Simulation summary

Calculations on a rhombohedral Ag6Zn7(01-18) slab in R-3m, no. 166 with r2SCAN meta-GGA yield a surface energy γ of 1.09 J/m^2.
Calculations on hexagonal Ta5N6 in P6_3/mcm, no. 193 with the Boltzmann equation for a metal (r²SCAN, scaled by Ziman's formula, with PBEsol's spin-orbit correction) yield a ρ_ph(77 K) from Ziman's formula (r2SCAN, with any SOC correction) of 23.32 μΩ cm.
With derived from AMSET without the carriers' screening of phonons (r²SCAN's bands fitted to HSE06's, with spin-orbit coupling), and from the phonons' Boltzmann equation (r²SCAN), we obtain for tetragonal Cs2MgSnTe4 in I-42m, no. 121 a figure of merit zT at 900 K and optimal hole doping, with κ_l scaled from its 300 K value of 0.75.
With HSE06 hybrid DFT, we obtain for trigonal GaAlN2 in P3m1, no. 156 an assured hole density-of-states effective mass (HSE06) of 2.19 mₑ.